DFT results

SiH2 on the Si-terminated IrSi(011) surface (axes b < a < c) with a precoverage of 15.3 Si per nm², supercell area of 1.57 nm² | rev-vdW-DF2 (remark: the surface itself rearranges; the layer is metastable) | Bader charge on the adsorbate (net): 0.12 e | adsorbate-induced work function change: -0.15 eV | highest-frequency harmonic mode of the adsorbate: 2135 cm-1
the gas-phase ion-pair formation e⁻ + GeMe3(dmp) → GeMe3⁻ + dmp⁺ (rearranged) + e⁻, dmp: 3-dimethylaminopropyl | B2GP-PLYP-D3(BJ)//ωB97X-D3(BJ) (remark: not checked against measurements) | thermodynamic threshold energy at 0 K: 7.07 eV
Si diffusion along the Σ3 (111)[1-10] symmetric tilt grain boundary in bcc Mo | r2SCAN meta-GGA (remark: this method missed its lab check) | silicon interstitial or interstitialcy migration barrier in the [1-10] direction: 1.85 eV | silicon interstitial or interstitialcy migration barrier in the [11-2] direction: 1.85 eV
aqueous reaction of H3PO4 with Si(NHSiH3)2(OH)–NHSiH3 (a molecular model of silicon nitride) to cleave the Si–N linkage, 3 extra explicit H2O, [etchant] = 1 M, associative pathway | ωB97M-V/C-PCM//B3LYP-D4 (remark: this method missed its lab check) | Gibbs free energy of the first intermediate (adduct) relative to the separated reactants at 25 °C: 10.5 kJ mol⁻¹ | Gibbs free energy of the second intermediate (adduct) relative to the separated reactants at 25 °C: 7.1 kJ mol⁻¹ | Gibbs free energy of TS2 (Si–N bond cleavage) relative to the separated reactants at 25 °C: 11.4 kJ mol⁻¹
an adlayer of NH2 on Al-terminated Ni2Al3(10-11), 1.21 nm² cell | rev-vdW-DF2 (remark: the surface itself rearranges; at best metastable in rev-vdW-DF2) | work function for an areal density of 14.9 adsorbates per nm²: 2.64 eV | Bader net charge per adsorbed species (mean) at 14.9/nm²: -0.86 e
MoSi2 (I4/mmm), dissolved Be, rich limits set by the pure elements or spontaneous vacancies, ignoring other compounds | r2SCAN meta-GGA (remark: not checked against measurements; may not be converged with the cell's size; this route is in doubt) | Q_int (equilibrium, Mo-rich, from the most stable site): 5.36 eV | Q_int (equilibrium, Si-rich, from the most stable site): 4.65 eV
a-SiOCN containing 11 at.% H (Si40O40N18C10H14 cell), reaction Si-N + HBr → Si-Br + H-N of one molecule with one Si-N bond, at one 1.69 Å bond picked for a low transition state, with the attacked Si bonded to 2 O and 2 N, and the leaving N to 1 H and 2 Si at angles of 117° and 135° to the bond, before the molecule comes | r2SCAN+rVV10 (remark: the glass is a bond-switching model) | QTAIM charge of the attacked Si center: 3.18 e | Bader effective charge of the departing N atom: -1.97 e
amorphous In-Ga-Zn-O (In:Ga:Zn = 2:1:3), O atom (neighbours Zn at 1.90 Å (which has 4 O), Zn at 1.98 Å (4 O), Zn at 2.00 Å (4 O), Ga at 2.11 Å (5 O)), defect-free, melt-quenched sample 3, broadened by 1 eV, energy scale aligned to the experimental peak of ZnO | r2SCAN with half a core hole (remark: such values missed their lab check; a learned potential made the glass) | onset energy of the oxygen K-edge NEXAFS spectrum at the 0.25 Mb level: 531.87 eV | centre of gravity of the oxygen K-edge X-ray absorption spectrum over 528–548 eV: 539.06 eV | O K-edge XANES peak energy (peak 1 of 4): 536.2 eV | energy of the 2nd of 4 maxima in the oxygen K-edge X-ray absorption spectrum: 538.3 eV | energy of the 3rd of 4 peaks in the O K-edge XAS spectrum: 540.1 eV | O K-edge NEXAFS peak position (4th of 4): 543.6 eV
H/Ge(111) at a coverage of one H on every top-layer Ge atom, etch step (*Ge)SiH2Cl + HF(g) + H2O(g) → *GeH + H2O(g) + SiH2ClF(g) (HF breaking the last Si-Ge back bond, with H2O as the proton's relay), cell area 1.25 nm² | HSE06-D3(BJ)//r2SCAN+rVV10 with a ωB97M-V cluster correction (remark: r2SCAN+rVV10 missed its lab check on barriers) | barrier height ΔE‡ above the adsorbed pre-reaction complex: 0.98 eV | ΔETS vs. isolated reactants: 0.28 eV | reverse barrier from the adsorbed products: 1.67 eV
isolated S atom adsorbed on the basal plane of single-layer 1T-HfS2 | transition-state theory on r2SCAN+rVV10 (remark: this method missed its lab check on barriers) | hopping rate per path in the easiest direction at 25 °C: 750 s⁻¹ | hopping rate per path in the easiest direction at 100 °C: 82000 s⁻¹ | hopping rate per path in the easiest direction at 250 °C: 1.7e+07 s⁻¹ | hopping rate per path in the easiest direction at 400 °C: 3.4e+08 s⁻¹
GaAlAs2 (P-4m2) with C on 1.56% of the As sites (3.4×10²⁰ cm⁻³), ordered alloy, periodic array of neutral dopants, at the undoped r2SCAN lattice, no spin-orbit coupling | LAK on r2SCAN geometries (remark: not checked against measurements) | band velocity at the Fermi surface normalized to the undoped band's (corrected for the dopant array's band folding): 0.98 | unfolded-band spectral weight at kF: 98 % | C contribution to the band at the Fermi level: 0.9 % | host band weight on the substitution site before doping (at the Fermi surface): 1.2 %
defect complex V_O + 2 H near the heterointerface of a monoclinic HfO2(001) film on amorphous SiO2, d_int = 2.0 Å (in a-SiO2, from interface #1) | HSE06 hybrid DFT (remark: one site in one model; the passivant doesn't stay bonded at the defect) | net spin magnetic moment in charge state +3: 1 μ_B | max. Hirshfeld spin per atom (Hf, q = +3): 0.39 μ_B
amorphous oxide of In and Ga in the atomic ratio 3:1, In atom (with a share of the trapped electrons; neighbours O at 2.13, 2.14 and 2.24 Å; nearest metal In at 2.78 Å; 1.3 Å from the defect) at an O vacancy with one H 2.3 Å away (charge -1; as H on metal; the missing O was bonded to 3 In; the metals nearest to the vacant site are In at 1.3 Å, In at 2.0 Å, In at 2.5 Å, In at 3.7 Å and In at 3.8 Å) | r2SCAN meta-GGA (remark: a learned potential made the glass; the structure isn't a minimum in HSE06; it may ionize in a larger cell; metals trap two of the electrons, and in HSE06 such forms are almost never as stable as charge +1) | increase in s-electron count within the atomic sphere relative to the same atom without the defect: 0.16
amorphous oxide of In and Zn in the atomic ratio 1:2, Zn atom (bonded to 4 O; 3.55 Å from the defect) at two interstitial H from a split H2 (charge 0; as one H on metal and a hydroxyl; the metals nearest to either H are Zn at 1.6 Å, Zn at 2.4 Å, Zn at 2.4 Å, Zn at 2.5 Å and In at 2.6 Å) | HSE06 on r2SCAN geometries (remark: such values missed their lab check; a learned potential made the glass) | zinc-67 quadrupolar coupling C_Q: 41.9 MHz
the gas-phase ligand exchange Hf(N(CH3)2)4 + Al(CH3)2Cl → Hf(N(CH3)2)3Cl + Al(N(CH3)2)(CH3)2 | PW6B95-D3(BJ)//ωB97X-D3(BJ) (remark: not checked against measurements) | ΔrH(298 K): -44.0 kJ mol⁻¹
N2 adsorbed on fluorinated anatase TiO2(101), with 5.2 terminal F and 5.2 bridging F per nm², undissociated, 0.86 molecules/nm² | r2SCAN+rVV10 (remark: not checked against measurements) | ΔE_ads (negative means binding): -0.13 eV